{"formula": "ZrNiGa", "sg": "P-62m", "case": "Nb substituting for Zr, 1 in 9", "xc": "N12", "electronic density of states near the Fermi level (within about 0.4 eV) [states/eV per atom]": 0.542}
{"formula": "B2NP", "sg": "P-4m2, #115", "xc": "BEEF-vdW", "V/N [A^3/atom]": 8.7}